Calculations on indium at the mercury position (site 1 of 3) in orthorhombic CdHg6SeTe6 [Imm2] (substituted fraction x = 1/12) with N12 yield a calculated highest occupied to lowest unoccupied eigenvalue gap of 0.000 eV. Calculations on Ga substituting for Pt (site 1 of 2) in SnPt3Se8 [C2/m] (1 in 6) with OFR2 yield a calculated highest occupied to lowest unoccupied eigenvalue gap of 0.000 eV. With DFT-r2SCAN, we obtain for neutral fluorine at an interstitial site in monoclinic ordered Mg0.5Zn0.5O [P2/m] (simulation box of 32 atoms) a calculated highest occupied to lowest unoccupied eigenvalue gap of 0.000 eV. With DFT-PBEsol, we obtain for indium at the mercury position (next to 4 Se) in orthorhombic ordered Cd0.2Hg0.8S0.2Se0.8 [F222] (substituted fraction x = 1/12) a calculated highest occupied to lowest unoccupied eigenvalue gap of 0.000 eV. With DFT-PBEsol, we obtain for germanium at the nitrogen position (site 2 of 2) in CoSb2-type IrN2 (substituted fraction x = 1/32) a calculated highest occupied to lowest unoccupied eigenvalue gap of 0.000 eV. Calculations on antimony at the vanadium position (site 1 of 2) in monoclinic O8V3Zn2 [C2/m] (substituted fraction x = 1/6) with DFT-r2SCAN yield a calculated highest occupied to lowest unoccupied eigenvalue gap of 0.267 eV. With DD-r2SCANH, we obtain for tungsten at the vanadium position in m-LaO4V (substituted fraction x = 1/4) a calculated highest occupied to lowest unoccupied eigenvalue gap of 3.475 eV, a M_tot per cell of 1 μ_B and a largest local spin magnetic moment μ_spin of 0.775 μ_B. With DFT-HSE06, we obtain for ruthenium at the copper position (5-fold site) in mcbirneyite (Cu3O8V2) (substituted fraction x = 1/6) a calculated highest occupied to lowest unoccupied eigenvalue gap of 1.196 eV, a M_tot per cell of 5 μ_B and a largest local spin magnetic moment μ_spin of 0.857 μ_B. With DFT-HSE06, we obtain for a neutral bromine monovacancy in tetragonal Br2Cl4Fr2Po [I4/mmm] (simulation box of 36 atoms) a calculated highest occupied to lowest unoccupied eigenvalue gap of 1.588 eV, a M_tot per cell of 1 μ_B and a largest local spin magnetic moment μ_spin of 0.342 μ_B. Calculations on trigonal Mo3S3Se2Te [P3m1] with HSE06+D3(BJ) yield a calculated highest occupied to lowest unoccupied eigenvalue gap of 0.093 eV. Calculations on gallium at the cadmium position (site 1 of 3) in monoclinic ordered Cd0.75Hg0.25Se [Pm] (substituted fraction x = 1/12) with DFT (LDA) yield a calculated highest occupied to lowest unoccupied eigenvalue gap of 0.000 eV. Calculations on phosphorus at the nitrogen position (site 2 of 3) in triclinic Al2As5Ga6N3 [P1] (substituted fraction x = 1/6) with BLYP+D3 yield a calculated highest occupied to lowest unoccupied eigenvalue gap of 0.000 eV.